Within DFT (PBEsol), Y2AuPd [Fm-3m] is found to have a formation energy of -0.85 eV per atom. Within DFT (PBEsol), SnGe$_5$ [Cm, No. 8] is found to have a density of states within about 0.4 eV of the Fermi energy of 0.086 states/eV per atom. Within DFT (LDA), CsRb2At3 [P-3m1] (+1% biaxial strain in the (0001) plane, other dimensions held) is found to have a strain energy per atom of 0.856 meV/atom and a direction-averaged in-plane stress σ$_{ip}$ (positive for tension) of 0.264 GPa. SrCu$_2$Sn$_2$ [C2/m, No. 12] (+2% uniaxial deformation along [001]) was studied in PET-MAD-S 1.6 (machine-learned potential), where its average volume per atom equals 22.6 A^3/atom. Au$_3$O$_2$ [R$\bar{3}$m, No. 166] was studied in hybrid DFT (HSE06), where its density of states within about 0.4 eV of the Fermi energy equals 0.345 states/eV per atom. Sn$_2$Ge$_2$SeS$_2$Te [Pm, No. 6] was studied in r²SCAN+rVV10, where its CBM effective mass equals 0.55 m0. Within PET-MAD-S 1.6 (machine-learned potential), InGaAl₂Sb₄ [Pmm2, No. 25] is found to have an average volume per atom of 30.6 A^3/atom. Within SOGGA, Cd$_4$S$_3$Se [Pmm2, No. 25] (remark: without LO-TO splitting) is found to have an ω$_{max}$(Γ) of 292 cm⁻¹. Within DFT (r2SCAN), YScSeS [Pm, No. 6] is found to have a formation energy of -2.06 eV per atom. IrCuAl4 [R-3m] was studied in optB86b-vdW, where its density of states within about 0.2 eV of the Fermi energy equals 0.338 states/eV per atom. Within rVV10, HfPtTi2S8 [P3m1] is found to have an average volume per atom of 20.4 A^3/atom. Mo$_2$WB$_6$ [R$\bar{3}$m, No. 166] was studied in optB86b-vdW, where its density of states within about 0.4 eV of the Fermi energy equals 0.419 states/eV per atom.